| Compound | Space group | Case | Theory | Result |
|---|---|---|---|---|
| ordered PtS0.25Se1.5Te0.25 | P3m1 | - | r²SCAN+SOC | average DOS within approximately ±0.4 eV of the Fermi level 0.257 states/eV per atom |
| Sc6CrIr5 | Immm | 1.5 GPa | MVS | average DOS within approximately ±0.4 eV of the Fermi level 0.218 states/eV per atom; spin polarization near the Fermi level 22.83 %; highest spin magnetic moment among all atomic sites 3.646 μ_B |
| Zr4CoSe8 | C2/m | - | r²SCAN | average DOS within approximately ±0.4 eV of the Fermi level 0.316 states/eV per atom; spin polarization near the Fermi level -5.67 %; highest spin magnetic moment among all atomic sites 1.913 μ_B |
| Ca2Rh | Pnma | - | optB88-vdW | average DOS within approximately ±0.4 eV of the Fermi level 0.498 states/eV per atom; total energy with respect to the Fm-3m structure -90.20 meV atom⁻¹ |
| Ti2Pt3S3Se7 | P3m1 | 3 GPa | OFR2 | average DOS within approximately ±0.4 eV of the Fermi level 0.285 states/eV per atom |
| Ti3Au3Zn3Al2Ga | P-1 | P-1 ordered phase, 67% dissimilar pairs | r²SCAN+SOC | average DOS within approximately ±0.4 eV of the Fermi level 0.549 states/eV per atom |
| Ag8Al2P | C2/m | constrained to the Pd8Al2P lattice | GGA-PBEsol | average DOS within approximately ±0.4 eV of the Fermi level 0.300 states/eV per atom |
| Nb3Mn5Co3Ga | P3m1 | - | r²SCAN | average DOS within approximately ±0.4 eV of the Fermi level 1.134 states/eV per atom; Hill shear modulus 89.96 GPa; polycrystalline Young's modulus (Hill) 241.2 GPa; elastic constant C11 388.2 GPa; elastic constant C12 185.3 GPa; elastic constant C13 185.8 GPa |
| Mg4Hf4Cu3AgAu4 | P-43m | - | r²SCAN | average DOS within approximately ±0.4 eV of the Fermi level 0.432 states/eV per atom |
| NbMoSe4 | R3m | 8 GPa | r²SCAN+rVV10 | average DOS within approximately ±0.4 eV of the Fermi level 0.349 states/eV per atom |
| Zr3Ni4Ge4 | Immm | +3% shear strain between [100] and [010] | r²SCAN | average DOS within approximately ±0.4 eV of the Fermi level 0.405 states/eV per atom; energy difference ΔE with respect to the unstrained lattice 4.845 meV atom⁻¹; shearing stress 3.463 GPa |
| ZrNbZn6 | Cmmm | Cmmm ordered phase | vdW-DF2 | average DOS within approximately ±0.4 eV of the Fermi level 0.521 states/eV per atom |
| Cd2Sn2HgTe5 | P-1 | P-1 order with 44% unlike pairs | GGA-PBEsol | average DOS within approximately ±0.4 eV of the Fermi level 0.273 states/eV per atom; energy relative to the C2/m ordering -0.871 meV atom⁻¹ |
| Ta2NbW5 | Fmmm | - | rev-vdW-DF2 | average DOS within approximately ±0.4 eV of the Fermi level 0.529 states/eV per atom |
| Ti8Ru3Pd | P4/mmm | - | LDA | average DOS within approximately ±0.4 eV of the Fermi level 0.906 states/eV per atom |
| AgAu5In4Sb4 | P-1 | - | r²SCAN | average DOS within approximately ±0.4 eV of the Fermi level 0.367 states/eV per atom |